1. interstitial H near the interface of amorphous SiO2 on amorphous InGaZnO4 (model 2), 5.1 Å into the amorphous InGaZnO4 from interface 2, bonded to 1 O at charge +1, bonded to 1 Ga at charge -1: r²SCAN (remark: one site in one model; one charge is only metastable; the same calculation in HSE06 missed its lab check) (+1/-1) charge transition level above the a-InGaZnO₄ VBM 2.87 eV